Calculated properties

NaAgSnSe2 in No. 129 / HSEsol / formation energy: -0.59 eV/atom
Ni5MnO8 in C2/m / r2SCAN+U / formation energy: -1.26 eV/atom